## Co4PdAl5 in P4/mmm, No. 123, (110) facet, slab thickness = 7.9 Å
HISS results
near-Fermi-level density of states (DOS, window half-width ≈ 0.2 eV): 0.304 states/eV per atom

## TaSiP in P4/nmm, No. 129
mBEEF results
near-Fermi-level density of states (DOS, window half-width ≈ 0.2 eV): 0.211 states/eV per atom

## CaPtAs in P-6m2, No. 187
r2SCAN+rVV10 results
near-Fermi-level density of states (DOS, window half-width ≈ 0.2 eV): 0.433 states/eV per atom
mean Fermi speed: 6.425 10⁵ m/s

## Sc5PSe4 in I4/m, No. 87, (100) facet, slab thickness = 8.5 Å
r2SCAN results
near-Fermi-level density of states (DOS, window half-width ≈ 0.2 eV): 0.518 states/eV per atom

## Au4CuGa in Cmmm
vdW-DF3-opt2 results
near-Fermi-level density of states (DOS, window half-width ≈ 0.2 eV): 0.308 states/eV per atom

## CoPd4Al5 in P4/mmm, (110) surface, 6.3 Å film
r2SCAN results
near-Fermi-level density of states (DOS, window half-width ≈ 0.2 eV): 0.376 states/eV per atom
spin polarization ratio near the Fermi energy: -6.15 %
largest atomic spin magnetic moment: 1.315 μ_B

## MgSc2B6, (10-10) film, about 14 Å thick ({11-20} on the underlying hexagonal axes)
vdW-DF2 results
near-Fermi-level density of states (DOS, window half-width ≈ 0.2 eV): 0.234 states/eV per atom

## BaAu3Si in R3m, (11-20) surface, 16.9 Å film
HSE03 results
remark: doubtful: the cells may differ in a second way, such as a distortion that only some of them made, so their differences needn't come from the stated change
near-Fermi-level density of states (DOS, window half-width ≈ 0.2 eV): 0.321 states/eV per atom

## SrNi4P2 in Cmmm, No. 65
HSE06 results
near-Fermi-level density of states (DOS, window half-width ≈ 0.2 eV): 0.489 states/eV per atom

## Ta6Nb in C2/m, No. 12, (100) facet, slab thickness = 15.4 Å
PBEsol results
near-Fermi-level density of states (DOS, window half-width ≈ 0.2 eV): 1.260 states/eV per atom

## Sc8Te in P-62m, No. 189, (10-10) facet, slab thickness = 21.7 Å
HSE03 results
near-Fermi-level density of states (DOS, window half-width ≈ 0.2 eV): 0.873 states/eV per atom

## Ta3W2Ru in P4/mmm, No. 123, (110) facet, slab thickness = 9.0 Å
PBEsol results
near-Fermi-level density of states (DOS, window half-width ≈ 0.2 eV): 0.804 states/eV per atom